Simulation summary

At the DFT (PBEsol) level, InZr₄B₂Se (space group P-6m2) shows a lowest zone-centre optic mode frequency (negative when imaginary) of 70.54 cm⁻¹, a phonon contribution to the basal-plane electrical resistivity at 300 K of 32.80 micro-ohm cm, a phonon-limited resistivity along the c axis at 300 K of 208.6 micro-ohm cm and an average distance an electron travels between collisions at 300 K of 4.148 nm.
According to DFT (r2SCAN), VCuAg₂Te₄ (space group P-42m) has a lowest zone-centre optic mode frequency (negative when imaginary) of 37.38 cm⁻¹, a mean κ_lat (T = 300 K) of 2.725 W/mK, an in-plane (⊥ c) lattice thermal conductivity at 300 K of 2.407 W/mK, a c-axis lattice thermal conductivity at 300 K of 3.361 W/mK and an orientation-averaged phonon thermal conductivity at 300 K for isotopically pure material of 2.744 W/mK.